{"compound": "LaAl₂Ge₂", "space_group": "P-3m1", "system": "biaxially strained by -1.5% in the (0001) plane", "method": "PBEsol", "average DOS within approximately ±0.2 eV of the Fermi level [states/eV per atom]": 0.381, "E_strain [meV/atom]": 3.699, "avg. in-plane stress (+ = tension) [GPa]": -1.764}
{"compound": "B2 PtAl", "space_group": "Pm-3m", "method": "r2SCAN+rVV10", "average DOS within approximately ±0.2 eV of the Fermi level [states/eV per atom]": 0.315, "avg. Fermi velocity vF [10⁵ m/s]": 9.916}
{"compound": "RuCoNiAl", "space_group": "F-43m", "method": "PET-OMat-S (machine-learned potential)", "mean atomic volume [Å^3/atom]": 12}
{"compound": "Re2SSeTe2", "space_group": "P3m1", "method": "PBE+D3(BJ)", "mean atomic volume [Å^3/atom]": 20}